## corundum (Al₂O₃), Tc substituting for Al, charge +2, spin 1, about C1 symmetry, nucleus: Tc with 6 O at 1.85 to 1.99 Å, part of the defect and with the most spin
DD-PBE0 on HSE06 geometries results
remark: transition-metal guests' couplings missed their lab check; the orbital term is left out, and may be large
isotropic hyperfine coupling constant a_iso of ⁹⁹Tc: -375 MHz
technetium-99 anisotropic hyperfine coupling b (A∥ = a + 2b): 65.5 MHz

## InGaZnO4 (space group P2/m), Tc on Ga's site, Ga and Zn ordered in rows, charge +1, spin 3/2, about Cs symmetry, nucleus: Tc with 5 O at 1.89 to 2.09 Å, part of the defect and with the most spin
DD-PBE0 on HSE06 geometries results
remark: transition-metal guests' couplings missed their lab check; the orbital term is left out, and may be large
isotropic hyperfine coupling constant a_iso of ⁹⁹Tc: -341 MHz
technetium-99 anisotropic hyperfine coupling b (A∥ = a + 2b): -14.9 MHz